Simulation summary

Task: estimate the r2SCAN meta-GGA result for an O atom (bonded to 2 Ga and 1 Zn; 2.55 Å from the defect) at an O vacancy holding two H (charge 0; as two H on metals; the missing O was bonded to 2 In, 1 Ga and 1 Zn; nearest metals In at 2.0 Å, Ga at 2.3 Å, In at 2.5 Å, Zn at 2.5 Å and Zn at 3.4 Å) in low-density a-InGaZnO₄ model with ρ = 4.75 g·cm⁻³ (remark: not checked against measurements; a learned potential made the glass; with the core hole its sign may differ).
Answer: O 1s binding energy shift without final-state effects, relative to the O average in the defect-free film 0.22 eV and initial-state oxygen 1s core-electron binding energy minus that of the same atom without the defect 0.09 eV